DFT results

- PdFeNb2 (P4/mmm), (110)-oriented surface, 4.0 Å thick film: r2SCAN surface energy 2.23 J m-2